Computed values

the reaction CCHCHCO* → CCHCHC* + O* on Rh(111) | harmonic transition-state theory on r²SCAN+rVV10//rev-vdW-DF2 (remark: the same calculation in rev-vdW-DF2 missed its lab check on barriers; the slab's lower magnetic state isn't used) | log10(k_f/s⁻¹) at 200 °C -6.0 | log10(k_f/s⁻¹) at 300 °C -2.6 | log10(k_f/s⁻¹) at 400 °C -0.2 | log10 of the site-normalized backward rate constant in s⁻¹ at unit coverages, 300 °C -3.3
dissociation of adsorbed SiBr3 into adsorbed SiBr2 and Br on Mo(321) | harmonic transition-state theory on RPBE//rev-vdW-DF2 (remark: a reactant or product has no intact minimum; further bonds break past the saddle) | log10(k_f/s⁻¹) at 200 °C 11.6 | log10(k_f/s⁻¹) at 300 °C 11.8 | log10(k_f/s⁻¹) at 400 °C 11.9
SiCl2I2* dissociation into SiCl2I* and I* on the Si-terminated C49-TiSi2(021) surface (a < c < b) | harmonic transition-state theory on rev-vdW-DF2 (remark: this method missed its lab check on barriers) | log10(k_f/s⁻¹) at 200 °C 12.4 | log10(k_f/s⁻¹) at 300 °C 12.5 | log10(k_f/s⁻¹) at 400 °C 12.5 | log10 of the reaction probability per incident gas molecule at 300 °C -0.1
elementary step CH2CHCHCH* + O* → CHCHCHCH* + OH* on Ru(0001) | harmonic transition-state theory on r²SCAN+rVV10//rev-vdW-DF2 (remark: the same calculation in rev-vdW-DF2 missed its lab check on barriers) | 200 °C forward rate constant per site at unit coverages, log10(k/s⁻¹) -3.3 | 300 °C forward rate constant per site at unit coverages, log10(k/s⁻¹) -0.5 | 400 °C forward rate constant per site at unit coverages, log10(k/s⁻¹) 1.5 | log10 of the site-normalized backward rate constant in s⁻¹ at unit coverages, 300 °C 1.4
the reaction HBr* → Br* + H* on Al-terminated Al3Ta(110) | harmonic transition-state theory on rev-vdW-DF2 (remark: this method missed its lab check on barriers) | log10(k_f/s⁻¹) at 200 °C 12.4 | log10(k_f/s⁻¹) at 300 °C 12.4 | log10(k_f/s⁻¹) at 400 °C 12.4 | log10 of the reaction probability per incident gas molecule at 300 °C 0.0
dissociation of adsorbed CH3CH into adsorbed CH3C and H on Ir(211) | harmonic transition-state theory on RPBE//rev-vdW-DF2 | log10(k_f/s⁻¹) at 200 °C 10.3 | log10(k_f/s⁻¹) at 300 °C 10.8 | log10(k_f/s⁻¹) at 400 °C 11.2 | log10 of the site-normalized backward rate constant in s⁻¹ at unit coverages, 300 °C 6.4
SiICH3(ads) → CH3(ads) + SiI(ads) on hexagonal MoSi2(10-11) (Si termination) | harmonic transition-state theory on RPBE//rev-vdW-DF2 | log10(k_f/s⁻¹) at 200 °C 0.4 | log10(k_f/s⁻¹) at 300 °C 2.5 | log10(k_f/s⁻¹) at 400 °C 4.0 | log10 of the site-normalized backward rate constant in s⁻¹ at unit coverages, 300 °C -0.3